Simulation summary

We ran DFT-r2SCAN on HoCr₆Ge₄C in R3̄m and found that its crystal density is 7.43 g/cm3, its ΔE vs. competing phases is 53 meV/atom and its density of states at the Fermi energy is 0.44 per eV per atom.

When Sn₂Ge₃Te₃SeS in R3m is calculated with r2SCAN+rVV10, the crystal density is 5.88 g/cm3 and the cohesive energy of the solid is 3.41 eV atom⁻¹.

We ran DFT-r2SCAN on Ta₃WN₄ in P6̄m2 and found that its crystal density is 15.32 g/cm3, its ΔE vs. competing phases is 94 meV/atom, its cohesive energy of the solid is 7.40 eV atom⁻¹ and its density of states at the Fermi energy is 0.37 per eV per atom.

When Ba₉Pb₁₆Zr₈O₂₅Se₂S₁₄ in I4/mmm is calculated with DFT-r2SCAN, the crystal density is 6.96 g/cm3, the ΔE vs. competing phases is 13 meV/atom and the cohesive energy of the solid is 5.36 eV atom⁻¹.